crystal & space group & case & theory & remark & result \\
\hline
SnO & Pmn2$_{1}$ & biaxial ε$_{∥}$ = +1%, (001) plane & LDA & doubtful: it relaxed to a cell whose proportions differ from the given one's by over 8% & strain energy E$_{s}$ 0.622 meV atom⁻¹; average of the two in-plane principal stresses (tension taken as positive) 0.643 GPa \\
ordered Si$_{0.5}$Sn$_{0.5}$ & P$\bar{6}$m2 & biaxial ε$_{∥}$ = -1%, (0001) plane & TM & - & strain energy E$_{s}$ 3.171 meV atom⁻¹; average of the two in-plane principal stresses (tension taken as positive) -1.631 GPa \\
In$_{3}$GaAl$_{2}$N$_{6}$ & P3m1 & +2.4% biaxial strain in (0001), no Poisson relaxation & r2SCAN & - & strain energy E$_{s}$ 17.04 meV atom⁻¹; average of the two in-plane principal stresses (tension taken as positive) 8.252 GPa \\
BCT-ZnO & - & uniaxial strain ε = +2.4% along [001] & rigid-ion Morse (force field) & - & strain energy E$_{s}$ 2.074 meV atom⁻¹; stress along the uniaxial loading direction (positive for tension) 2.262 GPa \\
BeZnTe$_{2}$ & P$\bar{4}$m2 & uniaxial [110] strain of +1.6%, laterally clamped & r2SCAN & - & strain energy E$_{s}$ 1.450 meV atom⁻¹; stress along the uniaxial loading direction (positive for tension) 1.320 GPa \\
BaTiAs2 & P63/mmc & +3.6% biaxial strain in the (0001) plane & PBEsol & - & strain energy E$_{s}$ 15.39 meV atom⁻¹; average of the two in-plane principal stresses (tension taken as positive) 2.830 GPa \\
Al$_{3}$AsSb$_{2}$ & I$\bar{4}$m2 & biaxial ε$_{∥}$ = -1.2%, (001) plane & PBEsol & - & strain energy E$_{s}$ 2.211 meV atom⁻¹; average of the two in-plane principal stresses (tension taken as positive) -1.100 GPa \\
BrIOSr$_{2}$ & Ima2 & +1.5% biaxial strain in the (100) plane & vdW-DF-cx & - & strain energy E$_{s}$ 2.311 meV atom⁻¹; average of the two in-plane principal stresses (tension taken as positive) 0.796 GPa \\